crystal, space group, system, theory, V/N [A^3/atom]
AlV2Se4, "Fd-3m, No. 227", -, r2SCAN+rVV10, 21.1
CaAg2(CO3)2, "R-3, No. 148", -, DFT-r2SCAN, 12.5
HfSnN2, "R-3m, No. 166", -, DFT-r2SCAN, 14.8
Rb2Zn13Se14, "P-4m2, No. 115", -, r2SCAN+rVV10, 23.4
Zn15Ni13Al2O30(OH)2, "Cm, No. 8", -, r2SCAN+U, 9.4
CuInGeSe4, "I-4, No. 82", -, r2SCAN+rVV10, 25.1
Ce2Be17, "R-3m, No. 166", -, DFT-r2SCAN, 10.6
La5YSc4Al5SiO23N, "C2, No. 5", -, DFT-HSE06, 12.6
Cs2TcO3F3, "P3m1, No. 156", -, r2SCAN+rVV10, 17.8
CaSc8In22TcS48, "R3, No. 146", -, DFT-r2SCAN, 22.0
ZrZnAl2, P4/mmm, -, DFT-r2SCAN, 16.7
Os35Cu, "P-6m2, No. 187", nonmagnetic calculation, DFT-r2SCAN, 14.0